Computed values

PBEsol run on Zn2STe (P-4m2), +1.6% uniaxial deformation along [001] finished: average volume per atom = 23.4 Å3/atom
r2SCAN run on Gd2Ni2Si5Ge (Amm2) finished: net magnetization = 1.41 μB per atom